{"compound": "Sc7AlN8", "space_group": "P2/m", "system": "As substituting for N (site 3 of 4), 1 in 16", "method": "MACE-MPA-0 (machine-learned potential)", "substitutional energy [eV]": 4.45}
{"compound": "monoclinic Al2Se2S3", "space_group": "C2/m", "method": "r2SCAN+D3(BJ)", "ΔEf [eV per atom]": -0.76}